Simulation summary

- amorphous InGaZnO4 (cooled at 270 K/ps), O atom (bonded to 1 In, 2 Ga and 1 Zn; 2.78 Å from the defect) at an O vacancy holding one H (charge +1; as H on metal; the missing O was bonded to 2 In and 1 Ga; nearest metals Ga at 1.9 Å, In at 2.1 Å, In at 2.5 Å, Ga at 3.5 Å and In at 3.5 Å): r2SCAN (remark: such values missed their lab check; a learned potential made the glass) ¹⁷O NMR quadrupolar coupling parameter C_Q 3.09 MHz, η (EFG) 0.61